r2SCAN gives LaAlF₆ (R3̄, rhombohedral) a net spin moment of 0.0 μB/atom.